DFT results

Within PBE0@PBE, a sheet of GeS (+2.4% biaxial strain in its plane) is found to have a calculated lowest direct band-gap energy E_dir of 3.359 eV.
Within HSE06@PBE, monoclinic WSi3O8 [C2] (uniaxially strained by -2% along [001]) is found to have a calculated lowest direct band-gap energy E_dir of 2.834 eV.